Simulation summary

InGaZnO4 in the amorphous phase, In atom (bonded to 5 O at 2.06 to 2.22 Å), defect-free, melt-quenched sample 2 | HSE06 on r²SCAN geometries (remark: such values missed their lab check, which had only other elements; a learned potential made the glass) | C_Q (e²qQ/h) of ¹¹⁵In -173 MHz